Calculated properties

According to r2SCAN+rVV10//rev-vdW-DF2, the reaction ScCp2Cl(g) + 5/2 SiH3N(CH3)2(g) → ScSi(s) + 25/4 C2H4(g) + SiH3Cl(g) + 5/2 HCN(g) + 1/2 SiH4(g) (remark: this method missed its lab check, putting depositions too far uphill) has an electronic energy change of the reaction, ΔE of 9.08 eV, a Gibbs free energy of reaction at 200 °C and 1 bar partial pressure of each gas of 3.60 eV, a Gibbs free energy of reaction at 300 °C and 1 bar partial pressure of each gas of 2.56 eV and a Gibbs free energy of reaction at 400 °C and 1 bar partial pressure of each gas of 1.53 eV.
At the r2SCAN+rVV10 level, the band of the skeletal bend at CH bonded to two C and Hf (mixed with the bend of CH bonded to two C and Hf; skeletal bend at Hf bonded to 10 C, Cl and O; the higher in wavenumber of 2 such; 4 modes per cell) at the reacting site after the step O-H* + HfCp2Cl2 → O-Hf(C5H5)2Cl* + HCl on α-cristobalite SiO₂(101) surface with 4.9 single silanol groups per nm² (1.6 nm² cell) (remark: such values missed their lab check in r2SCAN+rVV10; the product may have lower forms) shows a harmonic frequency ω of the band's lowest-frequency mode of 858 cm^-1 and a position of the band's highest-lying mode in the harmonic approximation of 862 cm^-1.
At the r2SCAN ΔSCF on r2SCAN+rVV10 geometries level, an O atom (bonded to Mo) of intact adsorbed MoO2Cl2 on amorphous Ta2O5 with 4.7 OH per nm² (coverage 0.79 per nm²) (remark: not checked against measurements; one small patch, and a learned potential made the glass; the surface is metastable, as it has a lower form) shows an O 1s binding energy shift relative to O bonded to Mo in gas-phase MoO₂Cl₂ of -2.25 eV, an initial-state component of the O 1s binding energy shift with respect to O bound to Mo in gaseous MoO₂Cl₂ of -0.71 eV and a final-state term of ΔBE(O 1s) vs. gas-phase MoO₂Cl₂ (reference O bonded to Mo) of -1.54 eV.
At the r2SCAN+rVV10 level, a top Al atom (originally bonded to 3 F and 3 O) carrying 1 Cl (the surface has 1 F fewer) on surface-fluorinated α-Al₂O₃(0001), 10.2 F nm⁻² (in a rebuilt form of the surface, 1.37 nm² cell) (remark: the surface has many rebuilt forms, and lower ones may exist) shows an outward shift of the Al atom of 0.01 Å.
At the rev-vdW-DF2 level, SiCl₂F adsorbed on the Co/Si termination of CoSi₂(110) (remark: this method missed its lab check) shows a ΔEf [HF(g)/SiH₄(g)/HCl(g)/H₂(g) reference] of -3.84 eV.
At the PBE0-D3(BJ)//ωB97X-D3(BJ) level, the reactant complex of the gas-phase reaction MoCp2 + Si(OH)(NH2)3 → MoH(OSi(NH2)3)Cp2 (triplet; second reactant: a molecular model of a silanol on nitride; surface modeled: silicon nitride) (remark: not checked against measurements) shows a H − H(separated reactants) at 298 K of -32.1 kJ/mol.
At the harmonic transition-state theory on RPBE//rev-vdW-DF2 level, the reaction CH2CN* → CHCN* + H* on Al/Ru-terminated RuAl(110) shows a log10 k_fwd (s⁻¹) at 200 °C of 5.4, a log10 k_fwd (s⁻¹) at 300 °C of 6.8, a log10 k_fwd (s⁻¹) at 400 °C of 7.7 and a log10 of the reverse rate coefficient in s⁻¹ per surface site at 300 °C, for unit coverages of the reacting species of 7.5.
According to HSE06, niobium substituting for lead (Nb_Pb) in Pb₂ZrTiO₆ (space group R3m) (on the 3a site with 9 O neighbours at a mean 2.77 Å) (remark: a lower state may be missing) has a zero-phonon line energy E_ZPL for capture of a hole by the defect with charge +2 of 2.43 eV, a Franck-Condon shift dFC for capture of a hole by a center of charge +2 of 1.17 eV, a mean energy of the phonons coupled to hole capture by a centre of charge +2 of 64 meV, a classical hole capture barrier from the configuration coordinate diagram (initial charge +2) of 0.34 eV, a luminescence peak if a centre of charge +2 captures a hole radiatively of 1.26 eV and an emission bandwidth at 300 K for hole capture by a center of charge +2 of 0.70 eV.
According to HSE06, Li on Ga's site next to Sc on Ga's site in wurtzite GaN (space group P63mc) (charge 0, spin 1, about Cs symmetry, nucleus: N with 2 Ga at 1.89 Å, 1 Li at 1.94 Å and 1 Sc at 2.02 Å, 3.29 Å from the atom with the most spin) has an isotropic hyperfine parameter A_iso of ¹⁴N of 3.87 MHz, a ¹⁴N anisotropic hyperfine constant b (A∥ = a + 2b) of 2.15 MHz, a ¹⁴N nuclear quadrupole coupling constant of 1.67 MHz, a ηQ of 0.69, a local spin population from Voronoi analysis of 0.099 electrons and a PAW-sphere s spin population of the atom of 0.004 electrons.
At the r2SCAN molecular dynamics level, one impact of a neutral 25 eV Xe atom on clean monoclinic HfO₂(1̄11) surface (incident along the normal, aimed at a point 0.1 Å from the highest Hf atom, on a line that passes 1.69 Å from O at the top and 0.10 Å from Hf 0.9 Å below the top, slab at 0 K) (remark: not checked against measurements; the total energy wasn't well conserved; one trajectory, not a mean) shows a kinetic energy Ek of Xe after scattering from the surface of 2.53 eV and a reflected Xe energy as a percentage of its incident energy of 10.1 %.
At the rev-vdW-DF2 level, the reaction SiH3SiH2SiH2* → SiH2SiH2* + SiH3* on Si-terminated HfSi(210) (axes b < c < a) (remark: not checked against measurements; an adsorbate has partly split) shows a ΔrE for separately adsorbed species of -0.32 eV.
According to r²SCAN, a Zn atom (bonded to 5 O; 3.69 Å from the defect) at an O vacancy (charge 0; the missing O was bonded to 2 In and 2 Zn; nearest metals In at 1.5 Å, Zn at 2.0 Å, In at 2.5 Å, Zn at 2.5 Å and Zn at 3.3 Å) in a-In-Zn-O (cation ratio In:Zn = 1:5) (remark: such values missed their lab check; a learned potential made the glass; includes a lasting rearrangement of the glass) has a ⁶⁷Zn quadrupolar coupling constant C_Q of -22.3 MHz and an asymmetry parameter η of the electric field gradient tensor of 0.81.